Computed values

Cs$_2$Rb$_4$Au$_2$O (I4/mmm), 197Au Mössbauer spectroscopy | DFT (r2SCAN) | quadrupole splitting (Au) -0.69 mm/s | field gradient Vzz (Au) -6.47 ×10²¹ V/m² | field gradient's asymmetry (Au) 0.00
La$_2$Pt$_{15}$Au$_2$ (R-3m), 197Au Mössbauer spectroscopy | DFT (r2SCAN) | quadrupole splitting (Au) 1.60 mm/s | field gradient Vzz (Au) 15.1 ×10²¹ V/m² | field gradient's asymmetry (Au) 0.00
Ir3Ga2S2 (R-3m), 193Ir Mössbauer spectrum | DFT (r2SCAN) | quadrupole splitting (Ir) 0.55 mm/s | field gradient Vzz (Ir) 3.16 ×10²¹ V/m² | field gradient's asymmetry (Ir) 0.92
Hf$_5$Rh$_6$Au (Immm), 197Au Mössbauer spectroscopy | DFT (r2SCAN) | quadrupole splitting (Au) -0.66 mm/s | field gradient Vzz (Au) -6.24 ×10²¹ V/m² | field gradient's asymmetry (Au) 0.08
SrAu3Zn2 (P6/mmm), 197Au Mössbauer spectrum | DFT (r2SCAN) | quadrupole splitting (Au) 1.55 mm/s | field gradient Vzz (Au) 13.6 ×10²¹ V/m² | field gradient's asymmetry (Au) 0.69
ZnCrIrO6 (P42nm), 193Ir Mössbauer spectrum | DFT (r2SCAN) | quadrupole splitting (Ir) -2.85 mm/s | field gradient Vzz (Ir) -18.4 ×10²¹ V/m² | field gradient's asymmetry (Ir) 0.10
Y4IrSeS2 (P2/m), 193Ir Mössbauer spectrum | DFT (r2SCAN) | quadrupole splitting (Ir) -1.96 mm/s | field gradient Vzz (Ir) -12.7 ×10²¹ V/m² | field gradient's asymmetry (Ir) 0.06
Co$_5$Ni$_4$Ir (P1), 193Ir Mössbauer spectroscopy | DFT (r2SCAN) | quadrupole splitting (Ir) -0.77 mm/s | field gradient Vzz (Ir) -4.84 ×10²¹ V/m² | field gradient's asymmetry (Ir) 0.48
MgIrO$_4$ (P2$_1$/c), 193Ir Mössbauer spectroscopy | DFT (r2SCAN) | quadrupole splitting (Ir) -4.97 mm/s | field gradient Vzz (Ir) -32.2 ×10²¹ V/m² | field gradient's asymmetry (Ir) 0.07
Y$_5$AgAu$_2$ (I4/mcm), 197Au Mössbauer spectroscopy | DFT (r2SCAN) | quadrupole splitting (Au) 2.34 mm/s | field gradient Vzz (Au) 21.4 ×10²¹ V/m² | field gradient's asymmetry (Au) 0.41
La$_3$Au$_2$Zn$_2$Si$_4$ (Immm), 197Au Mössbauer spectroscopy | DFT (r2SCAN) | quadrupole splitting (Au) 3.35 mm/s | field gradient Vzz (Au) 31.4 ×10²¹ V/m² | field gradient's asymmetry (Au) 0.20
Ta$_2$VIr (P4$_2$/mmc), 193Ir Mössbauer spectroscopy | DFT (r2SCAN) | quadrupole splitting (Ir) 1.27 mm/s | field gradient Vzz (Ir) 8.13 ×10²¹ V/m² | field gradient's asymmetry (Ir) 0.31